Simulation summary

Task: estimate the r2SCAN+rVV10 result for Sn3Se5 (space group R-3m, no. 166).
Answer: volume per atom 26.1 Å³ per atom

Q: What does r²SCAN give for Th2TaOs5O2 (space group I4/mmm, no. 139)?
A: The volume per atom is 17.3 Å³ per atom.